First-principles data

| Formula | Symmetry | Case | Functional | Remark | Result |
|---|---|---|---|---|---|
| CoPdAu2Sn4 | C2/m | - | r²SCAN | - | shortest interatomic distance 2.618 angstrom |
| 4H-silicon carbide | - | tin-for-carbon substitution (site 2 of 2), 1 in 36 | LDA | doubtful: it includes the strain energy of another functional's geometry | energy of substitution 7.61 eV |
| silicon arsenide | - | neutral arsenic-on-silicon antisite defect (site 2 of 3) in a sheet, 36-atom cell | HSE06 | - | calculated largest eigenvalue gap in the neighborhood of the Fermi level 1.694 eV; calculated electronic gap between occupied and empty levels 0.000 eV |
| Au2Cu2SnSb | I4mm | (100) surface, 6.2 Å film | HSE06 | doubtful | density of electronic states g(E) within roughly 0.2 eV on either side of the Fermi level 0.294 states/eV per atom |
| TaMoSe4 | Pmma | sheet, 1 layer | OFR2 | - | E_vac − E_F 5.44 eV |
| Cu₃O₁₂Ru₄ | Im3̄ | nitrogen-for-oxygen substitution, 1 in 24 | r²SCAN | - | energy of substitution 2.23 eV |
| zinc titanium nitride | I4̄2d | neutral zinc monovacancy, 40-atom cell, from the pure elements | MACE-MPA-0+D3(BJ) (machine-learned potential) | - | formation energy 3.82 eV |
| CdMg₃N₈Ti₄ | P1 | - | r²SCAN | - | cell volume per atom 12.8 Å3/atom |